With rev-vdW-DF2 with spin-orbit coupling, we obtain for a bilayer of GaSe-type GaInSe2 (Se-Ga-In-Se from the bottom) in AbbA BccB stacking (bottom-up stacking notation, uppercase anions) (remark: not checked against measurements) a highest valence-band energy minus the top-side vacuum energy, at 0.19 of the way from the Γ point to the K point of -5.910 eV, a layer-projected weight of the valence band maximum (VBM) on layer 1 from the bottom of 37 %, a layer-projected weight of the valence band maximum (VBM) on layer 2 from the bottom of 63 %, a conduction band edge at Γ with respect to the vacuum level above the slab of -5.018 eV, a layer 1 contribution to the CBM (layers counted from the bottom) of 60 % and a layer 2 contribution to the CBM (layers counted from the bottom) of 40 %.
Calculations on vacancy-mediated migration of vanadium in Ti<sub>2</sub>N (dititanium nitride) (P4<sub>2</sub>/mnm) (occupying the Ti lattice site, associated with a missing Ti atom) with r²SCAN (remark: this method missed its lab check) yield an activation energy for diffusion with a frozen-in vacancy concentration of 2.58 eV.
Calculations on the aqueous conversion of [Co(C4H5NO4)(H2O)3] (octahedral, quartet, ligand bound by 1 amine N and 2 carboxyl O) to [Co(C4H5NO4)(H2O)4] (octahedral, quartet, ligand bound by 1 amine N and 1 carboxyl O) (balanced by liquid water; ligand, in any protonation state: L-aspartate) with r2SCAN-D4/SMD//B3LYP-D4 with no outer waters (remark: not checked against measurements) yield a Gibbs energy change under standard-state conditions at 25 °C of 18.3 kJ/mol.
Calculations on Ge on Si's site next to interstitial H in alpha-quartz SiO2 (P3221) (net spin 1 μB at charge 0 and 0 μB at charge -1) with HSE06 (remark: it has rearranged away from the named sites; one charge is never the lowest (negative U)) yield a (0/-) charge transition level above the VBM of 4.54 eV and a (0/-) charge transition level below the CBM of 3.28 eV.
Calculations on the first transition state in the aqueous cleavage of the Si-O bond of SiF3-OHf(OH)3 (a cluster model of a silicate of Hf) by H3PO4 (3 further explicit waters, etchant at 1 mol/L, associative path; at this point: Si-O forms) with B3LYP-D4/C-PCM yield a Si–O distance to the leaving group of 1.580 Å, an imaginary frequency (absolute value) of 63 cm⁻¹, a silicon–oxygen separation along the forming bond of 2.418 Å and a ∠(incoming group···central atom–leaving group) of 84 °.
With HSE06, we obtain for interstitial H near the interfaces of the HfO<sub>2</sub>/SiO<sub>2</sub> stack on Si(110) (6.5 Å into Si from interface 1, upper Si(110)/SiO<sub>2</sub> interface, 2 Si bonds at q = +1, 1 Si bonds at q = -1) (remark: one site in one model) a total spin magnetic moment (q = -1) of 0.00 μ_B, a nearest-neighbour distance of the H atom (H–Si), q = -1 of 1.674 Å and an intrinsic atomic orbital charge, H atom, q = -1 of -0.24 e.
Calculations on Os<sub>Hf</sub> in baddeleyite-type hafnium oxide (charge +3, spin 1/2, about C1 symmetry, nucleus: Hf with 7 O at 2.03 to 2.27 Å, 3.46 Å from the atom with the most spin) with HSE06 (remark: hardly checked against measurements for such a metal; the isotropic part lacks core polarization) yield a hafnium-177 hyperfine interaction tensor eigenvalue closest to zero of 13.8 MHz, a principal component of A(¹⁷⁷Hf) with the second-largest magnitude of 14.2 MHz and a ¹⁷⁷Hf A-tensor eigenvalue of largest magnitude of 19.7 MHz.
Calculations on the reaction Ti-O + H2S → Ti-SH + H-O of one molecule with one Ti-O bond in a-TiO<sub>2</sub> (single typical site: bond length 2.17 Å, Ti under attack with 6 O neighbors, departing O with 3 Ti neighbors and angles to the bond of 102° and 112°) with PBE0-D3(BJ) on r2SCAN+rVV10 geometries (remark: the same calculation in r2SCAN+rVV10 missed its lab check on reaction energies; a learned potential made the glass; other bonds change too; the search is unsure in glasses with a metal; the attacked bond doesn't fully break; includes a lasting rearrangement of the glass) yield an energy of the product minus that of the free molecule plus the empty glass of 1.59 eV.
Calculations on an In atom (with a share of the trapped electrons; neighbours O at 2.19, 2.19, 2.32 and 2.42 Å; nearest metal Ga at 2.59 Å; 1.88 Å from the defect) at an O vacancy (charge 0; the missing O was bonded to 2 In, 1 Ga and 1 Zn; nearest metals In at 1.9 Å, Ga at 2.2 Å, Zn at 2.4 Å, In at 2.8 Å and Ga at 3.5 Å) in amorphous mixed oxide of indium, gallium and zinc in the atomic proportions 2:3:1 with LAK on r2SCAN geometries (remark: such values missed their lab check, which had only other elements; a learned potential made the glass; the sign means little, as η is near 1) yield a quadrupole coupling constant C_Q of ¹¹⁵In of -234 MHz and an asymmetry η<sub>Q</sub> of the quadrupole coupling tensor of 0.91.
With DD-r2SCAN, we obtain for interstitial N in alpha-Al2O3 (R-3c) (net spin 2 μB at charge +1 and 1 μB at charge 0) (remark: the same atoms are lower as another defect; such values missed their lab check) a Franck–Condon shift d<sub>FC</sub> in charge state +1, from the geometry of charge state 0 of 1.69 eV and a Franck–Condon shift d<sub>FC</sub> in charge state 0, from the geometry of charge state +1 of 2.35 eV.
With DD-RSH-CAM, we obtain for Co<sub>i</sub> in bixbyite scandium oxide (remark: a lower state may be missing; this method missed its lab check on levels) a ZPL energy for hole capture by the +1 charge state of 4.59 eV, a Franck–Condon relaxation energy on hole trapping by the +1 charge state of 1.09 eV, an average phonon energy for hole capture in charge state +1 of 73 meV, a Huang–Rhys factor (lower bound) for hole capture in the +1 charge state of 14.8, a classical nonradiative hole-trapping barrier (defect charge +1 before capture) of 2.82 eV and a peak photon energy emitted if hole capture by the +1 charge state is radiative of 3.50 eV.
Calculations on the band of the Si-H stretch of SiH bonded to three Si (2 modes per cell) at the reacting site after the step SnH4(g) → SnH3* + H* (at two bonded surface atoms (bare Si and bare Si)) on Si(110) with adsorbed H covering the rest of the surface (cell area 1.3 nm²) with rev-vdW-DF2 (remark: the product may have lower forms) yield an intensity-weighted centroid of the harmonic frequencies of 2081 cm⁻¹.
With binary-encounter-Bethe (BEB) theory on G0W0 levels//ωB97X-D3(BJ), we obtain for gaseous WO2(OH)2 (name: dihydroxodioxotungsten) (remark: not checked against measurements) an electron-impact ionisation rate coefficient for Maxwellian electrons at kT = 2 eV of 1.2e-16 m³/s, an electron-impact ionisation rate coefficient for Maxwellian electrons at kT = 3 eV of 1.3e-15 m³/s, an electron-impact ionisation rate coefficient for Maxwellian electrons at kT = 5 eV of 1.1e-14 m³/s and an electron-impact ionisation rate coefficient for Maxwellian electrons at kT = 10 eV of 6.5e-14 m³/s.
Calculations on hydrolysis of Al(OH)<sub>2</sub>(H<sub>2</sub>O)–NHAl(OH)<sub>2</sub>(H<sub>2</sub>O) (a cluster mimicking AlN) at the Al–N bond promoted by NH<sub>3</sub>(aq) (explicit solvation by 3 extra waters, 1 molar etchant, hydrolytic mechanism) with LC-ωPBE-D3(BJ)/SMD//B3LYP-D4 (remark: this method missed its lab check; the change with temperature is unreliable; the metal has fewer neighbors than in many solids, so may react far more easily than its film; the metal may hold too few waters; ωB97M-V's barriers on metals are below measured ones; forms with a further bridge, which can be much lower, were left out) yield a log10 k (Eyring, per bond, k in s⁻¹, 80 °C, 1 M etchant) of 5.0.
With LAK on r2SCAN geometries, we obtain for an O atom (bonded to 4 In; 2.31 Å from the defect) at interstitial H (charge +1; as a hydroxyl; nearest metals In at 2.4 Å, In at 2.4 Å, In at 2.5 Å, In at 2.7 Å and In at 3.5 Å) in amorphous In<sub>2</sub>O<sub>3</sub> (remark: such values missed their lab check; a learned potential made the glass; the structure isn't a minimum in HSE06; the sign means little, as η is near 1) an electric quadrupole coupling constant C_Q of the O-17 nucleus of -1.61 MHz.
With HSE06 + a hydrogenic model with r2SCAN's band mass, we obtain for an Er dopant on a Ge site in Ge4Se3S (P-1) (ordered alloy, Wyckoff position 2i with 1 S and 2 Se neighbors at an average distance of 2.53 Å) (remark: this method missed its lab check; 4f levels left out) a (+/0) charge transition level above the VBM of 1.45 eV and a (+/0) charge transition level below the CBM of 0.01 eV.